Computed values

VTa2NbN4 (P3m1), on the lattice of ZrTa2NbN4
functional: rev-vdW-DF2
net magnetic moment μ: 0.01 μB per atom

Fe2CoNi (P2/m), -1% uniaxial strain along [010]
functional: DFT-LDA
net magnetic moment μ: 1.93 μB per atom

Ti<sub>2</sub>RuIrO<sub>8</sub> (Cmm2), uniaxial strain ∥ [010]: -3%
functional: DFT (PBE)
net magnetic moment μ: 0.06 μB per atom

hexagonal WVS₄ (P6̄m2)
functional: LDA (VWN)
net magnetic moment μ: 0.00 μB per atom